Simulation summary

We ran r²SCAN on scandium aluminate in R-3c and found that its conduction-band effective mass is 2.25 m0.
We ran r²SCAN on Föppl-structure lithium peroxide (-0.5% uniaxial strain along [11-20]) and found that its conduction-band effective mass is 0.88 m0.
When SnSi2O6 in C2 (+1.6% biaxial strain in the (001) plane) is calculated with GGA-PBE, the conduction-band effective mass is 0.58 m0.
When YPaO4 in I41/amd (+4.5% biaxial strain in the (001) plane) is calculated with r2SCAN+D3(BJ), the conduction-band effective mass is 2.44 m0.
When Cd2Hg2Cl3I5 in Pmm2 (+3% biaxial strain in the (001) plane, other dimensions held) is calculated with PBE+D3(BJ), the conduction-band effective mass is 0.28 m0.
When MgHfTiO5 in Amm2 (-3.6% uniaxial strain along [001], other dimensions held) is calculated with GGA-PBEsol (remark: doubtful), the conduction-band effective mass is 2.89 m0.
When CaSrHfSnO6 in Pmmm is calculated with GGA-PBE, the conduction-band effective mass is 0.34 m0.
When YScGa2O6 in P-3m1 (+3% biaxial strain in the (10-10) plane, other dimensions held) is calculated with r²SCAN, the conduction-band effective mass is 0.35 m0.